formula & case & method & remark & internuclear distance r between the attacked boron and the leaving nitrogen [Å] & separation between the B under attack and the incoming molecule's S [Å] & r(S_mol···H_transferred) [Å] & interatomic distance between the departing N and the migrating H [Å] \\
\hline
amorphous sp²-bonded BN & reaction B-N + H2S → B-SH + H-N of one molecule with one B-N bond, at one 1.46 Å bond picked as typical, with the attacked B bonded to 3 N, and the leaving N to 3 B at angles of 121° and 129° to the bond, with the molecule beside it, before it reacts & r2SCAN+rVV10 & the glass is a bond-switching model & 1.46 & 4.35 & 1.34 & 4.68 \\